First-principles data

compound  space group  method  remark  ΔE_mix vs. Amm2 TiTaCo₂Al₂ and Amm2 TiNbCo₂Al₂ [meV atom⁻¹]
Ti2TaNbCo4Al4  Cm  MS0  doubtful: it includes the strain energy of another functional's geometry  -0.313